At the r²SCAN level, Mg3CuZn2 (Cmmm) shows a field gradient Vzz (Cu) of -0.95 ×10²¹ V/m², a field gradient's asymmetry (Cu) of 0.45, a quadrupole coupling size (Cu) of 5.05 MHz and a highest NQR line (Cu) of 2.61 MHz.